DFT results

ωB97M-V/SMD//B3LYP-D4 gives Si–N bond cleavage in the silicon nitride cluster model Si(NH$_2$)$_2$(OH)-NH$_2$ by HF with H$_3$PO$_4$ in aqueous solution (associative reaction path, 1 M etchant as a preformed complex, 3 added explicit waters) (remark: this method missed its lab check) a ΔE(TS3, H transfer) relative to isolated reactants of -162.3 kJ/mol, an electronic energy change from the separate reactants to the fourth intermediate (adduct) of -164.4 kJ/mol, an electronic energy of the fourth transition state relative to the separated reactants (Si-O forms) of -136.3 kJ/mol, a fifth-intermediate (adduct) electronic energy referenced to the reactants at infinite separation of -193.8 kJ/mol, an electronic energy of the fifth transition state relative to the separated reactants (2 H transfers) of -186.5 kJ/mol and an electronic energy of the sixth intermediate relative to the separated reactants (adduct) of -230.9 kJ/mol.